Computed values

[HSE06] cubic yttrium sesquioxide (space group Ia-3), defect pair of an Y-site vacancy and a substitutional Si impurity at the Y site, charge -1, spin 1/2, on the Y site with 6 O at a mean 2.28 Å and the Y site with 6 O at a mean 2.28 Å, about C1 symmetry, nucleus: Y with 6 O at 2.19 to 2.53 Å, 2.19 Å from the atom with the most spin (remark: this charge is never the stable one; the isotropic part lacks core polarization): smallest-magnitude principal component of A(⁸⁹Y) = 9.13 MHz, yttrium-89 principal hyperfine coupling of intermediate magnitude = 9.14 MHz, largest-magnitude principal component of A(⁸⁹Y) = 9.23 MHz
[HSE06] wurtzite aluminium nitride (space group P63mc), defect pair of a substitutional Zr impurity at the Al site and a substitutional Y impurity at the Al site, charge 0, spin 1/2, about Cs symmetry, nucleus: Y with 5 N at 2.16 to 2.93 Å, part of the defect, 3.15 Å from the atom with the most spin (remark: hardly checked against measurements for such a metal; the isotropic part lacks core polarization): smallest-magnitude principal component of A(⁸⁹Y) = -2.61 MHz, yttrium-89 principal hyperfine coupling of intermediate magnitude = 3.41 MHz, largest-magnitude principal component of A(⁸⁹Y) = 5.96 MHz